{"compound": "Cu₃TaTe₃Se", "space_group": "R3m", "system": "hole-type charge carriers", "method": "HSE06+SOC", "Seebeck coefficient at 600 K and a carrier concentration of 1e+18 cm⁻³ [uV/K]": 479, "Seebeck coefficient at 600 K and a carrier concentration of 1e+19 cm⁻³ [uV/K]": 285, "Seebeck coefficient at 600 K and a carrier concentration of 1e+20 cm⁻³ [uV/K]": 128, "Seebeck coefficient at 600 K and a carrier concentration of 1e+21 cm⁻³ [uV/K]": 73}